HSE06 predicts that Al5As3Se3 in Pmm2 (carriers: holes) (remark: or more) has a largest principal hole effective mass (HSE06) of 50 mₑ.
HSE06 predicts that Sr2PdO3 in Immm (remark: or more) has a largest principal hole effective mass (HSE06) of 50 mₑ.